Calculated properties

[r²SCAN+rVV10] β-Si3N4(0001) with 6.0 NH2 and 6.0 NH per nm², band of the Hf-N stretch of N bonded to two C and Hf (mixed with the skeletal bend at N bonded to two C and Hf; one mode per cell) at the reacting site after the step N-Hf(NH2)(NMe2)2* + NH3 → N-Hf(NH2)2(NMe2)* + HNMe2 (earlier: Hf(NMe2)4 binds at N-H and loses NMe2 as HNMe2, then NH3 replaces the grafted group's NMe2 with NH2, releasing HNMe2), 1.5 nm² cell (remark: such values missed their lab check in r2SCAN+rVV10; the product may have lower forms; less sure, as it couples to atoms that were held): harmonic frequency ω = 523 1/cm, harmonic wavenumber with deuterium substituted for hydrogen = 460 1/cm
[r²SCAN+rVV10] (100) slab of the tetragonal P42/nmc polymorph of ZrO2 between short-circuited Ir(110) capacitor plates, 8 cation planes, clamped to the polar-phase lattice, pseudocubic indexing, fourfold axis in-plane along the polar phase's long axis, fcc iridium electrodes lattice-matched to the film, ideally abrupt, monodomain (remark: the same calculation in HSE06 missed its lab check): average electron Schottky barrier of the top and bottom interfaces = 1.89 eV, average p-type Schottky barrier height of the two interfaces = 2.74 eV
[rev-vdW-DF2] SiH3Cl* → SiH3* + Cl* over Si-terminated NbSi2(10-12) in the presence of 7.8 CH3 per nm², 1.53 nm² surface supercell (remark: not checked against measurements; the surface itself rearranges; the layer rearranges into a higher form than its reference, and a lower one may exist; may include a further rebuilding of the surface): ΔEr (each adsorbed species calculated separately) = -0.51 eV
[RPBE] a single Ir adatom on Au(111) under 3% of biaxial tension (remark: not checked against measurements; the adatom is metastable, as it's lower once it enters or rearranges the surface; functionals disagree on its spin): minimum activation energy for surface diffusion by hopping = 0.156 eV, activation energy for adatom exchange with a surface atom = 0.001 eV